First-principles data

Sc4Zn6SiGe [Fmm2, No. 42] was studied in PBEsol (remark: doubtful: the cell and its end members may not have kept one structure), where its energy of mixing from Sc2Zn3Si and Sc2Zn3Ge in the Fmmm structure equals 0.015 meV/atom.